First-principles data

Within DFT (r2SCAN), antifluorite Li2S [Fm-3m] is found to have a net magnetic moment μ of 0.0 μ_B/atom. Within DFT (r2SCAN), CdSO4 [Cmcm] (gap: HSE06, wavelength: 589, thickness: 500) is found to have a computed Kane energy E_P of the lowest direct interband transition of 0.00 eV. ZnTe:P (N_P = 10^19 cm⁻³, T_growth = 800 °C, anion share = 0.2) was studied in r²SCAN, where its base-10 logarithm of the hole concentration per cm³ equals 19.00, its acceptor energy level equals 0.0447 eV, its log10 of the compensating charge concentration in cm⁻³ equals 12.76 and its solute supersaturation Δμ equals -0.570 eV. Within DFT (r2SCAN), Hg3PCl3 [P-3m1] is found to have a hydrogenic donor binding energy of 16.25 meV, an effective donor Bohr radius a_D of 23.7 Å and an effective static dielectric constant seen by a point charge of 19.4. The (011) surface of ScOF [Fddd] (another cut) was studied in DFT (r2SCAN) (remark: may be polar), where its surface formation energy equals 1.2 J/m2. The (01-12) surface of corundum-type Ti2O3 [R-3c] was studied in learned potential, on a structure that it relaxed and DFT didn't, where its OH adsorption energy from a machine learning potential (structure relaxed with that potential, not DFT) equals -1.18 eV. SiGeO4 with the CAN topology and 12 –CF2– linkages was studied in PBE-D4, where its bulk modulus B equals 35.8 GPa, its relative static permittivity ε_r(0) equals 3.91 and its density equals 2.57 g/cm³. Within DFT (r2SCAN), rhombohedral AuMo6S8 [#148] is found to have a net magnetic moment μ of 0.0 μ_B/atom.